Simulation summary

MoTiC2 in R-3m, no. 166 by DFT-r2SCAN → density of states N(E) averaged over approximately EF ± 0.4 eV 0.332 states/eV per atom
zirconium monoarsenide in Fm-3m, no. 225, neutral Zr monovacancy, supercell size: 32 atoms by DFT-PBE → density of states N(E) averaged over approximately EF ± 0.4 eV 0.469 states/eV per atom
NbTaTi2B8 in Pmmm, no. 47 by DFT-PBEsol → density of states N(E) averaged over approximately EF ± 0.4 eV 0.240 states/eV per atom
SnCaLi in P-6m2, no. 187, Zn-on-Li substitution (3-fold site), 1 of 12 replaced by DFT-PBEsol (remark: doubtful) → density of states N(E) averaged over approximately EF ± 0.4 eV 0.341 states/eV per atom
W2Nb2S5Se3 in P3m1, no. 156, neutral S on the W site (next to 3 S and 3 Se), supercell size: 36 atoms by r2SCAN+rVV10 (remark: doubtful) → density of states N(E) averaged over approximately EF ± 0.4 eV 0.453 states/eV per atom
SnGe in R-3m, no. 166, Ta-on-Sn substitution, 1 of 14 replaced by optB88-vdW (remark: doubtful) → density of states N(E) averaged over approximately EF ± 0.4 eV 0.219 states/eV per atom
Al2RhRu3Ti2 in P4/mmm, no. 123, Pd-on-Rh substitution, 1 of 4 replaced by r2SCAN+rVV10 → density of states N(E) averaged over approximately EF ± 0.4 eV 0.393 states/eV per atom
Ti3ZrSi8 in Cm, no. 8, neutral Ti monovacancy (site 1 of 2), supercell size: 24 atoms by DFT-PBE → density of states N(E) averaged over approximately EF ± 0.4 eV 0.309 states/eV per atom
CaF2-type cobalt disilicide, neutral Co self-interstitial, supercell size: 24 atoms by BLYP → density of states N(E) averaged over approximately EF ± 0.4 eV 0.348 states/eV per atom
KSb2 in Fd-3m by DFT-PBEsol (remark: doubtful: the k-mesh, or the interpolation on it, may be too coarse) → density of states N(E) averaged over approximately EF ± 0.4 eV 0.272 states/eV per atom
Pt3S2Se4, freestanding sheet by AM05 (remark: doubtful: the run may have ended in a false, metastable or unconverged electronic or spin state) → density of states N(E) averaged over approximately EF ± 0.4 eV 0.969 states/eV per atom
Nb2CP in P63/mmc, no. 194, neutral P on the C site, supercell size: 32 atoms by SCAN → density of states N(E) averaged over approximately EF ± 0.4 eV 0.343 states/eV per atom
NbIr2TiO8 in Cmmm, no. 65, N-on-O substitution (next to 2 Ir and 1 Ti), 1 of 16 replaced by DFT-PBE → density of states N(E) averaged over approximately EF ± 0.4 eV 0.318 states/eV per atom
GaAl5N3As3 in P3m1 by DFT-PBEsol → density of states N(E) averaged over approximately EF ± 0.4 eV 0.111 states/eV per atom
ZrHfC2 in P4/mmm, no. 123, neutral Zr on the Hf site, supercell size: 32 atoms by DFT-PBE → density of states N(E) averaged over approximately EF ± 0.4 eV 0.144 states/eV per atom
Nb3S4 in P63/m, no. 176, neutral S monovacancy (6-fold site), supercell size: 28 atoms by GFN1-xTB (tight binding) → density of states N(E) averaged over approximately EF ± 0.4 eV 0.882 states/eV per atom
AuPt in P4/mmm, no. 123, neutral Au monovacancy, supercell size: 32 atoms by DFT-PBEsol (remark: doubtful) → density of states N(E) averaged over approximately EF ± 0.4 eV 0.866 states/eV per atom
Ni4GeSi3 in R3, no. 146, Fe-on-Ni substitution (next to 1 Ge, 6 Ni and 6 Si), 1 of 16 replaced by DFT-PBE (remark: doubtful: the average over energy may be far from the value at the Fermi level itself, and can even change the other way) → density of states N(E) averaged over approximately EF ± 0.4 eV 0.416 states/eV per atom
Ga3AlN3As in P3m1 by r2SCAN+D4 → density of states N(E) averaged over approximately EF ± 0.4 eV 0.084 states/eV per atom
HfTi4N5 in C2/m by rev-vdW-DF2 → density of states N(E) averaged over approximately EF ± 0.4 eV 0.406 states/eV per atom
TiVTe4, Sb substituting for Te (next to 1 Ti and 2 V) in a sheet, 1 in 24 by DFT-r2SCAN → density of states N(E) averaged over approximately EF ± 0.4 eV 0.466 states/eV per atom, spin polarization around the Fermi energy 37.99 %, largest single-site spin moment (m_max) 1.628 μB
Mg2CaLi in P4/mmm, no. 123, neutral Mg self-interstitial, supercell size: 32 atoms by DFT-PBE → density of states N(E) averaged over approximately EF ± 0.4 eV 0.594 states/eV per atom
WSn3O8 in Pmmm, Ga substituting for Sn (site 1 of 3), 16.7% Ga by revPBE → density of states N(E) averaged over approximately EF ± 0.4 eV 0.301 states/eV per atom
Hg3Mg5 in P63/mcm, no. 193, neutral Hg on the Mg site (8-fold site), supercell size: 32 atoms by SCAN → density of states N(E) averaged over approximately EF ± 0.4 eV 0.280 states/eV per atom